vdW-DF3-opt1 run on Ca2RhPd3Ge4 (P-4m2), Li substituting for Pd (5-fold site), 16.7% Li finished: electronic density of states near the Fermi level (within about 0.4 eV) = 0.444 states/eV per atom